DFT results

With r²SCAN on HSE06 geometries, we obtain for a defect pair of a Mg-on-Si substitution and a vanadium-on-Si substitution in 4H-SiC (space group P63mc, hexagonal) (4H polytype, charge +1, spin 1, on the hexagonal site of Si and the quasi-cubic site of Si, about Cs symmetry, nucleus: Si with 4 C at 1.86 to 1.89 Å, 1.86 Å from the atom with the most spin, mean of 2 alike) (remark: the isotropic part lacks core polarization) an A_iso(²⁹Si) of 10.7 MHz and an axial spin-dipolar term b of the ²⁹Si A-tensor (A∥ = a_iso + 2b) of -0.62 MHz. With PBEsol on HSE06 geometries, we obtain for Pt on Si's site next to Te on Si's site in diamond cubic Si (space group Fd-3m) (charge +1, spin 1/2, about Cs symmetry, nucleus: Si with 3 Si at 2.32 to 2.36 Å and 1 Pt at 2.33 Å, 2.33 Å from the atom with the most spin) (remark: the isotropic part lacks core polarization) an A_iso(²⁹Si) of -43.6 MHz and an axial spin-dipolar term b of the ²⁹Si A-tensor (A∥ = a_iso + 2b) of -16.4 MHz. With r²SCAN on HSE06 geometries, we obtain for a defect pair of a Hf-on-Si substitution and a N-site vacancy in beta-Si3N4 (charge -2, spin 1/2, on the N site with 3 Si at a mean 1.74 Å, about Cs symmetry, nucleus: Si with 4 N at 1.68 to 1.75 Å, 3.29 Å from the atom with the most spin) (remark: the isotropic part lacks core polarization) an A_iso(²⁹Si) of -40.9 MHz and an axial spin-dipolar term b of the ²⁹Si A-tensor (A∥ = a_iso + 2b) of -1.79 MHz.